{"formula": "Sr2HgGe(110)", "sg": "Fm-3m", "case": "8.2 Å film", "xc": "r2SCAN", "remark": "doubtful", "work function φ [eV]": 3.1}
{"formula": "Pd5Ag(010)", "sg": "Cmmm", "case": "11.7 Å film", "xc": "HSE06", "work function φ [eV]": 5.1}